DFT results

r2SCAN+D3(BJ) run on monoclinic Mo2 Se7 Te1 W2 (No. 6) finished: directionally averaged hole effective mass (harmonic mean) = 0.945 m₀
GGA-PBEsol run on trigonal Cd5 Mg1 Se3 Te3 (No. 156), uniaxial ε_[0001] = +1%, ε⊥ = 0 (remark: doubtful: the gap is so narrow that the bands may be inverted) finished: directionally averaged hole effective mass (harmonic mean) = 0.167 m₀
DFT-LDA run on cubic In4 O12 Si3 (No. 220) (remark: doubtful) finished: directionally averaged hole effective mass (harmonic mean) = 5.651 m₀
GGA-PBE run on orthorhombic Mo1 O9 W2 (No. 65) (remark: doubtful: the gap is so narrow that the bands may be inverted) finished: directionally averaged hole effective mass (harmonic mean) = 1.921 m₀
DFT-LDA run on monoclinic Cl4 Sn1 (No. 13) (remark: doubtful) finished: directionally averaged hole effective mass (harmonic mean) = 1.090 m₀
GGA-PBE run on tetragonal Al5 As1 P4 (No. 119) finished: directionally averaged hole effective mass (harmonic mean) = 0.332 m₀
DFT-LDA run on rhombohedral FeF₃ (remark: doubtful) finished: directionally averaged hole effective mass (harmonic mean) = 1.495 m₀
r2SCAN+rVV10 run on orthorhombic Bi1 Ca2 O6 Ta1 (No. 25) (remark: doubtful) finished: directionally averaged hole effective mass (harmonic mean) = 1.206 m₀